Computed values

low-density a-InGaZnO<sub>4</sub> model with ρ = 5.24 g·cm⁻³, Zn atom (bonded to 4 O at 1.88 to 2.07 Å), defect-free, quenched sample 4
functional: r2SCAN with semicore states
remark: such values missed their lab check; a learned potential made the glass
quadrupole coupling C_Q of ⁶⁷Zn: -29.2 MHz